Calculated properties

Calculations on tetragonal FeCo5Ga2 [I4/mmm] with r2SCAN yield a net spin moment of 1.4 μ_B/atom.